Computed values

Formula, Case, Functional, Remark, Result
"In-Ga-Zn oxide (amorphous, 4:1:1 metal atomic ratio)", "In atom (bonded to 5 O; to 6 O without the defect; 2.65 Å from the defect) at an O vacancy holding one H (charge +1; as H on metal; the missing O was bonded to 3 In and 1 Ga; nearest metals In at 2.1 Å, Ga at 2.2 Å, In at 2.3 Å, In at 2.7 Å and Zn at 3.0 Å)", r2SCAN, "such values missed their lab check, which had only other elements; a learned potential made the glass", nuclear quadrupole interaction constant C_Q(¹¹⁵In) -234 MHz; η_Q 0.26
amorphous InGaZnO4 of low density (4.75 g/cm³), "In atom (bonded to 6 O; 2.53 Å from the defect) at interstitial H (charge +1; as a hydroxyl; nearest metals In at 2.5 Å, In at 2.6 Å, In at 2.7 Å, Zn at 2.9 Å and Ga at 3.2 Å)", HSE06 on r2SCAN geometries, "such values missed their lab check, which had only other elements; a learned potential made the glass", nuclear quadrupole interaction constant C_Q(¹¹⁵In) 250 MHz